DFT results

With phonons alone in r²SCAN, at 300 K, we obtain for Ni4DyP2 (P42/mnm) a mean free path of electrons at 300 K in r2SCAN, with any correction for spin-orbit coupling of 3.7 nm and a phonon-limited resistivity at 300 K of 49.05 μΩ cm.
With r²SCAN, we obtain for ZrRh (Cmcm) a net magnetic moment of 0.00 μB/atom.
With AMSET without the carriers' screening of phonons (r²SCAN's bands fitted to HSE06's, with spin-orbit coupling), we obtain for chalcopyrite ZnGeAs2 (temperature: 600, bands: hse06, carriers: electrons, doping: 19) a rate at which polar phonons scatter electrons in the pure crystal at 600 K of 6.5 per ps and a Seebeck coefficient with 10¹⁹ electrons per cm³ at 600 K by AMSET of -121 μV/K.
Calculations on Rh4MgY3 (R-3m) with phonons alone in r²SCAN, at 300 K yield a mean free path of electrons at 300 K in r2SCAN, with any correction for spin-orbit coupling of 28.1 nm and a phonon-limited resistivity at 300 K of 5.82 μΩ cm.
Calculations on PbSbO2Cl (Cmcm) with r²SCAN+rVV10 yield a net magnetic moment of 0.00 μB/atom.
With r²SCAN+U, with HSE06's ε∞, we obtain for ordered inverse spinel TiMn2O4 a static dielectric constant of 19.1.
With HSE, we obtain for AlK2F5 (P4/mmm) a calculated band gap of 8.79 eV.
With r²SCAN, we obtain for the Bi2Ag2Sr (112) surface (P4/nmm) a work function of 4.03 eV.
Calculations on the (10-10) surface of Zr2SnN (P63/mmc) with GGA-PBEsol yield a surface energy of 1.42 J/m2.
Calculations on Y6MoO12 (R-3) with HSE yield a calculated band gap of 3.84 eV.
Calculations on TeO2 (P212121) with G₀W₀@r²SCAN (with r²SCAN's spin-orbit coupling added) yield a calculated least direct gap by G0W0 with spin-orbit coupling of 4.73 eV and a calculated excess of the least direct gap over the band gap by G0W0 with spin-orbit coupling of 0.12 eV.
With r²SCAN, we obtain for AgAsO3 (R-3) a lattice thermal conductivity along a at 300 K by the Boltzmann equation in r2SCAN of 4.59 W/(m K), a lattice thermal conductivity along b at 300 K by the Boltzmann equation in r2SCAN of 4.59 W/(m K), a lattice thermal conductivity along c at 300 K by the Boltzmann equation in r2SCAN of 1.13 W/(m K), a free path beyond which half of the heat is carried at 300 K by the Boltzmann equation in r2SCAN of 4.7 nm, a mean lattice thermal conductivity with one isotope of each element at 300 K by the Boltzmann equation in r2SCAN of 3.45 W/(m K) and a share of the heat-carrying phonons' scattering that is by four-phonon collisions at 300 K by the Boltzmann equation in r2SCAN of 10.4 %.